DFT results

1. gas-phase dissociative electron attachment e⁻ + GaEt3 → GaEt2 + C2H5⁻: PBE0-D3(BJ)//ωB97X-D3(BJ) (remark: not checked against measurements) thermochemical threshold energy at 0 K 3.24 eV
2. gas-phase reaction Al(iPr-amd)(CH3)2 → Al(CH3)2 + iPr-amd, iPr-amd: N,N'-diisopropylacetamidinate: PBE0-D3(BJ) (remark: not checked against measurements) reaction enthalpy at 298 K 491.5 kJ/mol, reaction entropy at 298 K and 1 bar 199 J/(mol K)
3. rhombohedral LaAlO<sub>3</sub> in R-3c, Cu atom occupying an Al lattice site (Cu<sub>Al</sub>), ground-state structure at each charge state q: HSE06 (remark: rough, as the host's stress is far from linear; not checked against measurements) pressure coefficient of the transition level's height above the valence band (0/-1) 32 meV/GPa, pressure coefficient of the transition level's depth below the conduction band (0/-1) -41 meV/GPa
4. baddeleyite-type HfO<sub>2</sub>, B interstitial defect (B<sub>i</sub>), μ<sub>tot</sub>(q = +3) = 0 μB, μ<sub>tot</sub>(q = +2) = 1 μB, q = +3 in a metastable atomic configuration: DD-r2SCAN (remark: one charge is never the lowest (negative U); the host also self-traps holes; such values missed their lab check) vertical emission energy if radiative (hole capture at charge +2) 2.37 eV
5. amorphous InGaZnO4 of low density (5.53 g/cm³), Ga atom (bonded to 4 O; 1.96 Å from the defect) at an O vacancy (charge +2; the missing O was bonded to 2 In, 1 Ga and 1 Zn; nearest metals Ga at 2.0 Å, Zn at 2.0 Å, In at 2.2 Å, In at 2.7 Å and In at 2.8 Å): HSE06 on r2SCAN geometries (remark: such values missed their lab check; a learned potential made the glass) quadrupole coupling C_Q of ⁷¹Ga 5.9 MHz
6. monoclinic Ga<sub>2</sub>O<sub>3</sub>, H–Ge defect pair (H<sub>i</sub>–Ge<sub>Ga</sub>), charge 0, at a 4-fold site of Ga, C1 symmetry, local vibrational mode: the 2nd highest of 3, mainly a stretch of Ga-H: HSE06 at r2SCAN's lattice harmonic wavenumber 1381 cm-1
7. [CoF(OH)(H<sub>2</sub>O)<sub>4</sub>]⁺(aq), oct., spin mult. 1: ωB97M-V/SMD//B3LYP-D4 with no outer waters HOMO energy -10.507 eV, LUMO energy (may be a diffuse state) -0.244 eV, continuum solvation energy -343.4 kJ/mol, dipole moment (about the center of mass) 4.84 D
8. the gas-phase dissociation HfH3(SH)⁻ → HfH2(SH)⁻ (rearranged) + H: ωB97M-V//ωB97X-D3(BJ) (remark: not checked against measurements) dissociation energy at 0 K 0.74 eV
9. a-SiO<sub>2</sub> with a surface OH coverage of 4.1 per nm², tetrakis(ethylmethylamido)hafnium adsorbed on a full inhibitor layer of butylphosphonic acid (bound by BuPO3H2 + OH* → PC4H10O3* + H2O; 3.4 per nm²), less one molecule per cell,, cell footprint 1.45 nm²: transition-state theory on optB88-vdW//r2SCAN+rVV10 (remark: not checked against measurements; one patch of a glass that a learned potential made; the slab has a lower form; with estimated vibrations) Arrhenius activation energy of molecular desorption (250 °C) 2.01 eV, log10 of the rate constant of molecular desorption in s⁻¹ (150 °C) 0.9, log10 of the rate constant of molecular desorption in s⁻¹ (250 °C) 5.5, log10 of the rate constant of molecular desorption in s⁻¹ (350 °C) 8.6
10. Si in place of one Ir atom 0.8 Å below the Si-terminated IrSi(011) surface, axes b < a < c: BEEF-vdW on rescaled rev-vdW-DF2 geometries (remark: the same calculation in rev-vdW-DF2 missed its lab check on pure metals; metastable, as the impurity lies lower away from the site) substitution energy (Si taken from solid Si, Ir returned to solid Ir) 1.15 eV
11. the gas-phase dissociation SeF6 → SeF5 + F: CCSD(T)//ωB97X-D3(BJ) (remark: not checked against measurements) bond dissociation energy at 0 K 3.96 eV
12. CsCl-type RuSi in Pm-3m: PBEsol lattice constant a 2.910 Å; vs measured: a = 2.9 Å (α, CsCl type)
13. H_i defect in amorphous In-Ga-Zn oxide, cation ratio In:Ga:Zn = 2:1:3, charge: -1, H–In bonds: 1.92 Å and 1.96 Å, nearest O to H: 2.67 Å: r2SCAN (remark: a learned potential made the glass; this method's wavenumbers just missed their lab check) highest harmonic wavenumber of H 1456 cm-1, Bader charge of H -0.48 e
14. amorphous Al2O3 with 7.2 OH per nm², reaction O-H* + Mo(MeCp)(CO)2(NO) → O-Mo(CO)2(NO)* + MeCpH (Mo(MeCp)(CO)2(NO) = dicarbonyl(methylcyclopentadienyl)(nitrosyl)molybdenum) at a full inhibitor layer of acetic acid (bound by AcOH + OH* → C2H3O2* + H2O; 5.4 per nm²), less one molecule per cell,, 1.11 nm² cell, gas at 10 Pa: transition-state theory on rev-vdW-DF2//r2SCAN+rVV10 (remark: not checked against measurements; a higher saddle may lie on the way; an unconfirmed saddle; one patch of a glass that a learned potential made; the reference layer relaxed to a lower form; the slab has a lower form; with estimated vibrations) log10 of the rate constant of the reaction from the adsorbed state in s⁻¹ (250 °C) -15.5
15. amorphous Ta2O5 with 4.7 OH per nm², reaction AcOH → OAc* + H* (by O-H scission; AcOH = acetic acid), 1.27 nm² cell: optB88-vdW//r2SCAN+rVV10 (remark: not checked against measurements; one patch of a glass that a learned potential made; the slab has a lower form) reaction energy (from the separated reactants to the adsorbed products) -1.30 eV
16. amorphous oxide with a metal composition of In:Ga:Zn = 5:1:3, O atom (bonded to 2 In and 2 Zn; to 1 In and 2 Zn without the defect; 3.79 Å from the defect) at an O vacancy (charge 0; the missing O was bonded to 4 In; nearest metals In at 1.7 Å, In at 1.9 Å, In at 2.1 Å, In at 2.6 Å and Zn at 3.2 Å): LAK on r2SCAN geometries (remark: such values missed their lab check; a learned potential made the glass; it may ionize in a larger cell) quadrupole coupling C_Q of ¹⁷O -1.53 MHz